First-principles data

Formula; Symmetry; Case; Functional; Result
In₂BP₃; No. 119; ε_biax = -3.6% in the (001) plane, all other strains zero; PET-OMAD-S (machine-learned potential); "energy difference ΔE with respect to the unstrained lattice 31.90 meV atom⁻¹; average in-plane stress (tensile positive) -7.662 GPa"
Si7C; Pmm2; +2.4% uniaxial strain along [010], other dimensions held; GFN1-xTB (tight binding); "energy difference ΔE with respect to the unstrained lattice 6.265 meV atom⁻¹; uniaxial stress σ (positive in tension) 4.332 GPa"
CaSr₂O₃; No. 164; +0.5% isotropic strain within the (0001) plane; rSCAN; "energy difference ΔE with respect to the unstrained lattice 0.437 meV atom⁻¹; average in-plane stress (tensile positive) 0.969 GPa"
chalcopyrite silver indium telluride; -; -2.4% isotropic strain within the (100) plane; r2SCAN+SOC; "energy difference ΔE with respect to the unstrained lattice 5.147 meV atom⁻¹; average in-plane stress (tensile positive) -1.022 GPa"
Al₃GaP₂Sb₂; No. 115; under uniaxial strain of +2% in the [001] direction; MS-B86bl; "energy difference ΔE with respect to the unstrained lattice 1.400 meV atom⁻¹; uniaxial stress σ (positive in tension) 1.533 GPa"
In₂PAs; No. 160; +1% isotropic strain within the (0001) plane; DFT (r2SCAN); "energy difference ΔE with respect to the unstrained lattice 2.205 meV atom⁻¹; average in-plane stress (tensile positive) 1.284 GPa"
TlMgRbF₄; No. 107; ε_biax = +2.4% in the (001) plane, all other strains zero; DFT (PBEsol); "energy difference ΔE with respect to the unstrained lattice 6.222 meV atom⁻¹; average in-plane stress (tensile positive) 2.383 GPa"
PNO; I212121; +1% biaxial strain in the (010) plane; DFT (PBEsol); "energy difference ΔE with respect to the unstrained lattice 1.043 meV atom⁻¹; average in-plane stress (tensile positive) 1.733 GPa"
CrV₄; No. 166; shear strain of +0.75% between the [11-20] and [0001] directions; MACE-MPA-0 (machine-learned potential); "energy difference ΔE with respect to the unstrained lattice 0.181 meV atom⁻¹; shear stress σs 0.602 GPa"
Ga₂TeSe; No. 187; under uniaxial strain of +2.4% in the [11-20] direction; PET-OMAD-S+D3(BJ) (machine-learned potential); "energy difference ΔE with respect to the unstrained lattice 3.171 meV atom⁻¹; uniaxial stress σ (positive in tension) 1.629 GPa"
In₆NP₂As₃; No. 156; +2% isotropic strain within the (0001) plane; GFN1-xTB (tight binding); "energy difference ΔE with respect to the unstrained lattice 5.733 meV atom⁻¹; average in-plane stress (tensile positive) 1.819 GPa"
B1 magnesium selenide; -; under uniaxial strain of +2.4% in the [001] direction; PET-OMAD-S (machine-learned potential); "energy difference ΔE with respect to the unstrained lattice 3.668 meV atom⁻¹; uniaxial stress σ (positive in tension) 2.316 GPa"